DFT results

According to r2SCAN on HSE06 geometries, Cu on Zn's site next to Li on Zn's site in wurtzite ZnO (P63mc) (charge 0, spin 1, about Cs symmetry, nucleus: Zn with 4 O at 1.96 to 2.01 Å, 3.3 Å from the atom with the most spin, mean of 2 alike) (remark: the isotropic part lacks core polarization) has an isotropic part of the zinc-67 hyperfine coupling of -3.48 MHz and an axial component (A∥ − A_iso)/2 of the ⁶⁷Zn hyperfine tensor of -0.37 MHz.